The reaction CH3* + H* → CH4(g) (recombinative desorption) at two top atoms that surface each other across a trough (Si-CH3 and Ge-H) on H-terminated Si(110) (except at the reaction site) (computational cell spanning 1.25 nm^2) was studied in transition-state theory on rev-vdW-DF2//r2SCAN+rVV10 (remark: r2SCAN+rVV10 missed its lab check on barriers), where its log10 of the rate constant of crossing the barrier in s⁻¹ (from the start of the path, 400 °C) equals -4.4, its log10 of the rate constant of crossing the barrier in s⁻¹ (from the start of the path, 600 °C) equals -0.4, its log10 of the rate constant of crossing the barrier in s⁻¹ (from the start of the path, 800 °C) equals 2.1 and its log10 of the rate constant of crossing the barrier in s⁻¹ (from the start of the path, 1000 °C) equals 3.9.
The reaction O-Si(SiCl3)Cl2* + H2O → O-Si(SiCl3)Cl(OH)* + HCl (co-reactant's ligand exchange; following O-H* + Si2Cl6 → O-Si(SiCl3)Cl2* + HCl; the grafted Si is bonded to one O of the surface; SiCl3 = trichlorosilyl) on amorphous SiO2 surface bearing 4.1 OH groups per nm² (1.45 nm² simulation cell) was studied in transition-state theory on r2SCAN+rVV10 (remark: this method missed its lab check on barriers; a higher saddle may lie on the way; one patch of a glass that a learned potential made), where its log10 of the rate constant of crossing the barrier in s⁻¹ (from the adsorbed state, 300 °C) equals 6.8 and its log10 of the rate constant of crossing the barrier in s⁻¹ (from the adsorbed state, 400 °C) equals 7.4.
The etch step (*Si)GeBr3 + HF(g) + H2O(g) → *SiH + GeBr3F(g) + H2O(g) (HF breaking the last Ge-Si back bond, with H2O as the proton's relay) on Si(111), with one H on each top Si atom (1.15 nm² cell) was studied in transition-state theory on rev-vdW-DF2//r2SCAN+rVV10 (remark: r2SCAN+rVV10 missed its lab check on barriers), where its log10 of the rate constant of crossing the barrier in s⁻¹ (from the adsorbed state, 25 °C) equals -30.8, its log10 of the rate constant of crossing the barrier in s⁻¹ (from the adsorbed state, 250 °C) equals -13.0 and its log10 of the rate constant of crossing the barrier in s⁻¹ (from the adsorbed state, 600 °C) equals -3.5.